First-principles data

r2SCAN meta-GGA gives K2Zn2O3 (No. 14) a V/N of 15 A^3/atom.